Simulation summary

1. 4H-silicon carbide, complex formed by a N dopant on a C site and a vacant C site, on the hexagonal site of C and the quasi-cubic site of C, net spin 0 μB at charge +1 and 1 μB at charge 0, in a metastable form at charge +1: DD-r2SCAN (remark: such values missed their lab check) emission FWHM at 0 K for electron capture in charge state +1 0.41 eV, emission FWHM at 0 K for hole capture in charge state 0 0.39 eV
2. bare monoclinic HfO2(001), surface Hf atom (bonded to 5 O and H; 0.8 Å below the adsorbate-free surface's top heavy atom; one of 2 alike) beside reacted trisilylamine (split into H8NSi3 (on Hf and O) and H (on Hf)), coverage 0.95 per nm²: PBEsol ΔSCF on r2SCAN+rVV10 geometries (remark: its lab check passed, but had no case like this; the surface is metastable, as it has a lower form; its calibration, in a metal, may not carry over; other products may be lower; less sure for a transition metal in a compound) binding energy Eb of the hafnium 4f7/2 level with respect to the vacuum level of the surface without adsorbates (calibrated to one measured line) 21.76 eV
3. the reaction SiCl4* → SiCl3* + Cl* on Si-terminated IrSi(011) (axes b < a < c) precovered with 2.5 CH2CHCH2 per nm², 1.57 nm² cell: harmonic transition-state theory on optB88-vdW//rev-vdW-DF2 (remark: the same calculation in rev-vdW-DF2 missed its lab check on clean surfaces' barriers; the barrier may be too high, as the path starts above the reactants' lowest state; may be too fast, as any rise to the separated fragments isn't counted) log10 of the forward rate constant in s⁻¹ at 200 °C 1.0, log10 of the forward rate constant in s⁻¹ at 300 °C 3.0, log10 of the forward rate constant in s⁻¹ at 400 °C 4.4, log10(reaction probability per collision from the gas) at 300 °C, site blocking by the layer ignored -8.5
4. HfSiO4 (I41/amd), Y on Hf's site next to a vacancy of O, charge 0, spin 1/2, about Cs symmetry, nucleus: Hf with 8 O at 2.09 to 2.27 Å, 3.64 Å from the atom with the most spin: HSE06 hybrid DFT (remark: this charge is never the stable one; the isotropic part lacks core polarization) ¹⁷⁷Hf isotropic hyperfine parameter a_iso 24.7 MHz, ¹⁷⁷Hf anisotropic hyperfine parameter b (A∥ = a + 2b) 2.05 MHz
5. rupture of the Si-N bond of Si(NH₂)(OH)₂-NH₂ (cluster model of silicon nitride) in aqueous solution by the anion HO₂⁻ with its O-O bond kept, 3 further explicit waters, etchant at 1 mol/L, associative path: ωB97M-V/C-PCM//B3LYP-D4 (remark: this method missed its lab check; the change with temperature is unreliable; ωB97M-V's Si-N barriers are far below those from measured etch rates) log10 of the Eyring rate constant per bond (s⁻¹) at 80 °C and 1 M etchant 6.6
6. a free-standing (100) film of 8 cation layers cut from rock salt (Fm-3m) GaN, 2×2 cell, with 2 H2O taken up on each face per 36 Å² cell: r2SCAN+rVV10 (remark: not checked against measurements; it may have no barrier to the lower form; sensitive to the arrangement of H; only metastable; the k-mesh can miss a band edge) bulk-referenced electron affinity (average of the two surfaces) 0.38 eV
7. Mg-Si co-doped wurtzite AlN with 8.33% Mg and 8.33% Si on the cation sites, (0001) film at -1% biaxial strain, one quasi-random Al40Mg4Si4N48 cell, lowest unconstrained path found for polarization reversal in 48 formula units: DFT-LDA (remark: not checked against measurements) switching barrier Eb 88.4 meV per formula unit
8. tantalum nitride (P6̄2m, #189), Fe dopant on a N site: r2SCAN meta-GGA partial charge on iron from Bader analysis -0.92 e, μ(Fe) 0 μB, Ω_rel 9.5 Å³, minimum Fe-Ta distance 2.10 angstrom, minimum Fe-N distance 2.14 angstrom
9. amorphous indium gallium oxide with an atomic In:Ga ratio of 1:1, O atom (bonded to 1 In and 2 Ga; 3.42 Å from the defect) at an O vacancy (charge 0; the missing O was bonded to 1 In and 2 Ga; nearest metals Ga at 1.5 Å, In at 1.6 Å, Ga at 2.6 Å, Ga at 3.3 Å and In at 3.4 Å): r2SCAN meta-GGA (remark: such values missed their lab check; a learned potential made the glass) C_Q(¹⁷O) 2.83 MHz, EFG asymmetry parameter η 0.70
10. reaction N2H4* → 2 NH2* on Ir(211) precovered with 1.6 hfac per nm², 1.82 nm² cell, hfac: hexafluoroacetylacetonate: rev-vdW-DF2 (remark: not checked against measurements) ΔEr (each adsorbed species calculated separately) -1.88 eV
11. interstitial N₂ molecule in a-InGaO with In:Ga = 3:1, mean over sites beside voids: HISS (remark: a learned potential made the glass; not checked against measurements; a lower hop is often missed; one hop doesn't show how mobile it is) E_mig of the lowest-barrier single jump of N₂ at q = 0 1.85 eV
12. bare (100) face of TiN, I atom (bonded to H, and to Ti of the surface) of intact adsorbed HI, coverage 0.86 per nm²: PBEsol ΔSCF on r2SCAN+rVV10 geometries (remark: its lab check passed, but had no case like this; at best metastable, as a reacted form is lower) I 3d5/2 binding energy (referenced to the Fermi level, calibrated to one measured line) 621.20 eV
13. gaseous SiH2F2, name: difluorosilane: binary-encounter-Bethe (BEB) theory on G0W0 levels//ωB97X-D3(BJ) (remark: not checked against measurements) electron kinetic energy at the ionisation cross-section peak (E_peak) 98 eV
14. β-silicon nitride, complex formed by antisite Si on the N sublattice and a Ti dopant on a Si site, charge +3, spin 1, on the N site with 3 Si at a mean 1.74 Å, about Cs symmetry, nucleus: Si with 4 N at 1.72 to 1.80 Å, 3.67 Å from the atom with the most spin, mean of 2 alike: DD-PBE0 on HSE06 geometries (remark: the isotropic part lacks core polarization) ²⁹Si a_iso -2.76 MHz, anisotropic ²⁹Si hyperfine constant b (A∥ = a + 2b) -0.42 MHz
15. amorphous In₂O₃ (a-In₂O₃), In atom (bonded to 5 O at 2.08 to 2.16 Å), defect-free, quenched sample 7: HSE06 on r2SCAN geometries (remark: such values missed their lab check, which had only other elements; a learned potential made the glass) QCC C_Q for In-115 179 MHz
16. parallel bilayer PbBr₂ (CdI₂ prototype) in the eclipsed AA stacking AbC AbC, sites lettered from the bottom, anions in capitals: r2SCAN+rVV10 (remark: not checked against measurements) VBM at K relative to the vacuum level above -7.166 eV, layer-projected weight of the valence band maximum (VBM) on layer 1 from the bottom 50 %, layer-projected weight of the valence band maximum (VBM) on layer 2 from the bottom 50 %, energy of the conduction band bottom at the zone centre with the top-side vacuum level set to zero -4.136 eV, fraction of the CBM probability density in layer 1 from the bottom 50 %, fraction of the CBM probability density in layer 2 from the bottom 50 %